MgGa5(110) [C2/m], slab thickness = 14.7 Å
functional: r2SCAN
remark: doubtful: it includes the strain energy of another functional's geometry
surface energy: 0.49 J/m2

CaPdPtGe2 [Cmme], As_Ge (5-fold site), 1 in every 12 substituted
functional: r2SCAN+SOC
density of states within about 0.4 eV of the Fermi level: 0.439 states/eV per atom

V5Al2 [C2/m]
functional: PET-OMat-S (machine-learned potential)
lowest optical phonon at the zone centre (negative if imaginary): 151.0 cm⁻¹

CaLaCo4Ge4 [P4/mmm]
functional: PBEsol
energy of formation: -0.57 eV/atom

Hf3TiN4Se2 [Cm]
functional: PET-OMat-S (machine-learned potential)
shear modulus (Hill average): 74.14 GPa
Young's modulus (Hill average): 190.0 GPa
highest zone-centre vibration of the computed cell: 667.5 cm⁻¹
energy of mixing from Ti2N2Se and Hf2N2Se in the P-3m1 structure: 12.15 meV/atom
Poisson's ratio (Hill average): 0.281
longitudinal speed of sound in a polycrystal: 5.197 km/s

LaCu2GeSi [I4mm], neutral V_Si, periodic cell with 25 atoms
functional: r2SCAN
mean outward shift of the defect site's first shell of neighbours: 0.168 Å
largest shift of a host atom: 0.238 Å

TaAu5 [C2/m]
functional: HSE06
density of states within about 0.2 eV of the Fermi level: 0.381 states/eV per atom

beta-molybdenum monoboride(100) [Cmcm], slab thickness = 4.7 Å
functional: AM05
density of states within about 0.2 eV of the Fermi level: 0.722 states/eV per atom

BeHgS2 [Pmn21]
functional: sX-LDA
mean electron mass: 0.23 m_e

Cu2InAlO4 [Pmma], Pb_Cu (site 1 of 2), 1 in every 8 substituted
functional: PBEsol
substitution energy: 0.99 eV

SrGaAlS4 [P4/nbm]
functional: HSE12s+SOC
theoretical smallest direct gap: 4.140 eV

Nb2Co3Cu(010) [Ama2], slab thickness = 4.1 Å
functional: PBEsol
density of states within about 0.2 eV of the Fermi level: 1.203 states/eV per atom
spin polarisation near the Fermi level: -9.91 %
largest spin moment on one atom: 1.068 μB

Sc2Ge(101) [P4/nmm], slab thickness = 10.6 Å
functional: rev-vdW-DF2
density of states within about 0.2 eV of the Fermi level: 1.396 states/eV per atom

GdLa2O3(10-10) [P-3m1], slab thickness = 9.2 Å
functional: HSE06
theoretical band gap: 0.00 eV

MoNi2Cu [P4/mmm], Co_Ni, 1 in every 16 substituted
functional: PBEsol
density of states within about 0.4 eV of the Fermi level: 0.828 states/eV per atom

Ti8Si2C3N3 [P-3m1], Sn substituting for Si, 25% Sn
functional: HSE06
density of states within about 0.4 eV of the Fermi level: 0.248 states/eV per atom

Hf2AlGe4 [P-4m2], Zn_Al, x_Zn = 25%
functional: r2SCAN
density of states within about 0.4 eV of the Fermi level: 0.284 states/eV per atom

FePd6Zn5(100) [C2/m], slab thickness = 13.0 Å
functional: BEEF-vdW
density of states within about 0.2 eV of the Fermi level: 0.437 states/eV per atom
spin polarisation near the Fermi level: -37.70 %
largest spin moment on one atom: 3.084 μB

NaInSe2(11-20) [R-3m], slab thickness = 6.0 Å
functional: LAK
remark: doubtful: it includes the strain energy of another functional's geometry
surface energy: 0.48 J/m2

Sr2SbSnAs [P-1], Ge_As, 1 in every 6 substituted
functional: r2SCAN+D3(BJ)-ATM
remark: doubtful: it includes the strain energy of another functional's geometry
substitution energy: 2.07 eV

Mn3Ga2Al2(100) [C2/m], slab thickness = 8.1 Å
functional: HISS
net moment: 1.64 μB/atom

Y3AgZn2(110) [P4/mmm], slab thickness = 5.0 Å
functional: HSE06
density of states within about 0.2 eV of the Fermi level: 1.042 states/eV per atom

YZrCu2Ga2 [P-6m2]
functional: PBEsol
density of states within about 0.2 eV of the Fermi level: 0.745 states/eV per atom
shear modulus (Hill average): 59.11 GPa
Young's modulus (Hill average): 149.3 GPa
elastic constant C11: 212.1 GPa
elastic constant C12: 64.75 GPa
elastic constant C13: 72.80 GPa

Na2CoS2 [Ibam]
functional: r2SCAN
density of states within about 0.4 eV of the Fermi level: 0.138 states/eV per atom
spin polarisation near the Fermi level: -87.95 %
largest spin moment on one atom: 2.393 μB

Sc2Mn2CSi2 [I4/mmm], (100) surface, 3.8 Å film
functional: r2SCAN
mean distance to the nearest neighbour: 2.242 Å
distance between the film's outermost nuclei: 2.455 Å
shortest distance between two atoms: 1.934 Å

V2AlC MAX phase [P63/mmc], Sb substituting for Al, 1 in 8
functional: r2SCAN
substitution energy: 1.01 eV

Pd2AuCuSn4, (10-10) thin film, ≈11-Å-thick layer
functional: optPBE-vdW
density of states within about 0.2 eV of the Fermi level: 0.513 states/eV per atom

LuMn2Ge2 [I4/mmm]
functional: PBEsol
net moment: 0.76 μB/atom

BaSr2Cu [R3m], Hf_Sr (site 1 of 2), 1 in every 14 substituted
functional: rVV10
remark: doubtful: it includes the strain energy of another functional's geometry
substitution energy: 1.74 eV

WPt2Ni2 [C2/m]
functional: r2SCAN
lattice constant a: 8.320 Å
lattice constant b: 3.726 Å
lattice constant c: 5.990 Å

SnHg3S4 [I-42m]
functional: LDA
volume: 26.6 Å³/atom

Y2TeSe [P4mm], Br substituting for Te, 1 in 8
functional: r2SCAN+SOC
density of states within about 0.4 eV of the Fermi level: 0.470 states/eV per atom